Simulation summary

DD-PBE0 on r²SCAN+rVV10 geometries predicts that Ruddlesden-Popper-type Ca$_4$Zr$_3$O$_{10}$ ((001) film at +2% biaxial strain, space group Pc) (remark: not checked against measurements; the Ruddlesden-Popper cell can't hold tilts that may lower it) has a calculated band-gap energy of 6.02 eV.
ωB97X-D3(BJ) predicts that gaseous NbCl5(py)⁻ (doublet, anion of: pentachloro(pyridine)niobium) has a largest angle subtended at Nb by Cl and N of 180 deg.
LAK on r²SCAN geometries gives an O atom (bonded to 3 In at 2.09 to 2.10 Å) in amorphous In-Zn oxide (In:Zn = 5:1) (defect-free, quenched sample 3) (remark: such values missed their lab check; a learned potential made the glass) a C_Q (e²qQ/h) of ¹⁷O of 4.62 MHz.
DFT (PBEsol) gives the band of the O-H stretch of hydrogen-bonded OH bonded to Hf (one mode per cell) at the reacting site after the step O-H* + O-Hf(OH)3* → (O)2Hf(OH)2* + H2O (earlier: HfCl4 binds at O-H and loses Cl as HCl, then H2O replaces the grafted group's Cl with OH, releasing HCl (three times)) on α-Al$_2$O$_3$(0001) (hydroxylated, bridging OH: 15.3 nm⁻²) (simulation cell of 1.4 nm²) (remark: not checked against measurements; the product may have lower forms) an infrared intensity I$_⊥$ (per cell, field perpendicular to the surface plane) of 40 km/mol.
HSE06 on r²SCAN+rVV10 geometries predicts that the polar Pca2₁ phase of ZrO$_2$ with 6.25 cat.% Ba and compensating vacancies on 3.12% of O sites (lattice-matched to the polar phase's (111) plane under 0% biaxial strain, own minimum-energy orientation, cation disorder from a single Zr$_{30}$Ba$_2$O$_{62}$ SQS) (remark: not checked against measurements) has a calculated band-gap energy (counting any defect levels) of 5.21 eV.
LAK on r²SCAN geometries gives GaAs:Tl (F-43m, [Tl] = 1.4×10²¹ cm⁻³, 6.25% of the Ga sublattice) (non-SOC calculation, ordered array of neutral impurities, host at its undoped r2SCAN lattice constants) (remark: the same calculation in HSE06 missed its lab check) a calculated bandgap shift upon doping, measured between the host-like band edges of -0.105 eV.
harmonic transition-state theory on r²SCAN+rVV10//rev-vdW-DF2 predicts that HCOOH* → HCOO* + H* on Ir(211) precovered with 12.8 F/nm² (A = 1.09 nm²) (remark: the same calculation in rev-vdW-DF2 missed its lab check on clean surfaces' barriers; the barrier may be too high, as the path starts above the reactants' lowest state; the layer rearranges into a higher form than its reference, and a lower one may exist) has a base-10 logarithm of the forward reaction rate constant in s⁻¹ at 200 °C of -2.2, a base-10 logarithm of the forward reaction rate constant in s⁻¹ at 300 °C of 0.4, a base-10 logarithm of the forward reaction rate constant in s⁻¹ at 400 °C of 2.3, a log10 of the site-normalized backward rate constant in s⁻¹ at unit coverages, 300 °C of 3.3 and a common logarithm of the reaction probability per surface collision from the gas phase at 300 °C, layer blocking not included of -5.3.
r²SCAN+rVV10//rev-vdW-DF2 gives the reaction CH3OH* → CH3* + OH* on Ru(10-15) precovered with 2.2 tmm per nm² (1.35 nm² cell, tmm: trimethylenemethane) (remark: the same calculation in rev-vdW-DF2 missed its lab check on clean surfaces' barriers; the layer rearranges into a lower form than its reference; the layer has a lower arrangement that the search missed; counts from the reactant's rearranged layer; the search may have missed a lower arrangement of the layer) a barrier height from the adsorbed reactant to the transition state of 1.52 eV.
r2SCAN meta-GGA gives the polar Pca2₁ phase of Hf$_{0.5}$Zr$_{0.5}$O$_2$ with 6.25 cat.% Ba and compensating vacancies on 3.12% of O sites ((111) film, in-plane biaxial strain 0%, a single quasi-random Hf$_{15}$Zr$_{15}$Ba$_2$O$_{62}$ configuration) (remark: not checked against measurements) an a-axis length of 5.312 Å, a b-axis lattice constant of 5.051 Å and a unit-cell edge c of 5.137 Å.
PBEsol on HSE06 geometries predicts that Mo$_{i}$ in 4H-silicon carbide (4H polytype, charge +3, spin 3/2, about C3v symmetry, nucleus: Si with 4 C at 1.76 to 2.06 Å and 1 Mo at 2.27 Å, 2.27 Å from the atom with the most spin, mean of 3 alike) (remark: the ground state is unsure) has a net unpaired spin inside the atomic Voronoi polyhedron of 0.064 electrons.
r2SCAN meta-GGA predicts that a Zn atom (bonded to 4 O; 2.27 Å from the defect) at interstitial H (charge +1; as a hydroxyl; nearest metals Zn at 2.3 Å, Zn at 2.5 Å, Zn at 2.5 Å, Zn at 2.6 Å and Ga at 2.8 Å) in amorphous mixed oxide of indium, gallium and zinc in the atomic proportions 2:1:3 (remark: such values missed their lab check; a learned potential made the glass; the sign means little, as η is near 1) has a ⁶⁷Zn quadrupolar coupling constant C_Q of 25.7 MHz and a quadrupole asymmetry parameter η of 0.91.
r2SCAN meta-GGA gives a Ge dangling bond with two Ge and one Si back-bond near the SiO$_2$/Si$_{0.25}$Ge$_{0.75}$(001) interface, the Si$_{0.25}$Ge$_{0.75}$ relaxed (0.5 Å into the Si0.25Ge0.75 from interface 2, total charge 0, reaction: Ge• + HF → Ge-F + H) (remark: one path at one site in one model; not checked against measurements) an E$_{FS}$ − E$_{IS}$ of 1.43 eV.
HSE06 ΔSCF gives a Ga atom (bonded to 1 O at 2.04 Å and 3 As at 2.42 to 2.49 Å; 2.4 Å from the defect's centre; 1.1 Å into the GaAs from the interface) at an As dangling bond (backed by three Ga) (charge -1; 0.7 Å into the GaAs from the interface) in a stack of HfO$_2$/GaAs(110) (remark: atoms' shifts narrowly missed their lab check; one small model of the interface) a ΔBE (Ga 2p, same atom, with defect minus without) of -0.56 eV.
r²SCAN molecular dynamics gives one impact of a neutral 25 eV Ar atom on m-HfO$_2$($\bar{1}$11) fluorinated to 18.3 F atoms/nm² (polar angle 55° from the surface normal, flight line 1.85 Å from F 1.2 Å over the top and 0.91 Å from F 0.9 Å over the top, slab temperature 0 K, depth = distance below the highest host atom, negative if above) (remark: one trajectory, not a mean) a distance between the projectile and the closest atom at time 36.8 fs of 2.05 Å, a distance between the projectile and the closest atom at time 42.9 fs of 2.14 Å, a distance between the projectile and the closest atom at time 57.5 fs of 2.02 Å, a distance between the projectile and the closest atom at time 66.9 fs of 1.73 Å, a distance between the projectile and the closest atom at time 80.7 fs of 2.41 Å and a distance between the projectile and the closest atom at time 130.1 fs of 3.13 Å.
transition-state theory on HSE06-D3(BJ)//r²SCAN+rVV10 gives the ligand transfer F* + B(CH3)3 → CH3* + BF(CH3)2, which hands CH3 to the added Zr atom (originally bonded to 6 F) on β-ZrF$_4$(100) + 1 ZrF$_4$ unit (cell area 1.54 nm²) (remark: r2SCAN+rVV10 missed its lab check on barriers; a lower path may exist; the products lie above the transition state) a log10 r (r in s⁻¹ per free site) from the gas phase at 1 Torr, 150 °C of -5.1, a log10 r (r in s⁻¹ per free site) from the gas phase at 1 Torr, 250 °C of -4.3, a log10 r (r in s⁻¹ per free site) from the gas phase at 1 Torr, 350 °C of -3.7, a log10 of the unimolecular rate constant in s⁻¹ at 150 °C, adsorbed state to transition state of 3.8, a log10 of the unimolecular rate constant in s⁻¹ at 250 °C, adsorbed state to transition state of 5.2 and a log10 of the unimolecular rate constant in s⁻¹ at 350 °C, adsorbed state to transition state of 6.1.
RPBE//r²SCAN+rVV10 predicts that the reaction Ga(NMe3)2* + 3 F* → Ga vacancy + GaF3(NMe3)2(g) at a top Ga atom (originally bonded to 5 F) on GaF3(01-12) at its fivefold site (2.01 nm² cell) (remark: not checked against measurements; a state may be metastable) has a desorption energy of the etching product of 0.29 eV.